DFT results

With HSE06 on r2SCAN+rVV10 geometries, we obtain for an 8-layer stack of MoS2 in AbA BcB CaC AbA BcB CaC AbA BcB stacking (sites lettered from the bottom, anions in capitals) (remark: not checked against measurements) a proportion of the valence-band-edge state localised in layer 6 from the bottom of 31 %, a proportion of the valence-band-edge state localised in layer 7 from the bottom of 40 %, a proportion of the valence-band-edge state localised in layer 8 from the bottom of 14 %, a conduction band minimum at K relative to the top vacuum level of -4.575 eV, a proportion of the conduction-band-edge state localised in layer 1 from the bottom of 100 % and a proportion of the conduction-band-edge state localised in layer 2 from the bottom of 0.00 %.